First-principles data

Q: What does ωB97X-D3(BJ) give for gaseous Te(NMe2)2⁺ (doublet, cation of: bis(dimethylamido)tellurium)?
A: The length of the shortest bond between central Te and ligand N is 1.919 Å, the max. central atom-ligand distance d(Te-N) is 1.984 Å and the angle subtended at Te by two N atoms is 101 deg.